First-principles data

rhombohedral AlLaO3 (#167), (N(O) + N(O)) complex by HSE -> association energy (isolated defects minus complex) for N(O)⁰ + N(O)³⁺ → (N(O)–N(O))³⁺ 3.58 eV, association energy (isolated defects minus complex) for N(O)⁰ + N(O)⁺ → (N(O)–N(O))⁺ 2.28 eV, association energy (isolated defects minus complex) for N(O)⁻ + N(O)⁻ → (N(O)–N(O))²⁻ -0.20 eV